Simulation summary

amorphous indium zinc oxide with an atomic In:Zn ratio of 1:3, Zn atom (bonded to 4 O; 3.08 Å from the defect) at an O vacancy holding two H (charge 0; as two H on metals; the missing O was bonded to 2 In and 2 Zn; nearest metals Zn at 1.9 Å, Zn at 2.3 Å, In at 2.4 Å, In at 2.6 Å and Zn at 2.7 Å) by DFT (r2SCAN) (remark: such values missed their lab check; a learned potential made the glass; includes a lasting rearrangement of the glass) => quadrupole coupling C_Q of ⁶⁷Zn -26.0 MHz, field-gradient asymmetry η 0.73